Computed values

We ran r2SCAN+rVV10 on the reaction O-Si(SiCl3)Cl2* + glycol → O-Si(SiCl3)Cl(OCH2CH2OH)* + HCl (co-reactant's ligand exchange; following O-H* + Si2Cl6 → O-Si(SiCl3)Cl2* + HCl; the grafted Si is bonded to one O of the surface; SiCl3 = trichlorosilyl) on α-cristobalite SiO<sub>2</sub>(101) at a hydroxyl coverage of 4.9 nm⁻² (one OH per silanol Si) (simulation box cross-sectional area: 1.63 nm2) (remark: so low a frequency is only rough) and found that its TS imaginary frequency (lower bound) is 57 cm⁻¹.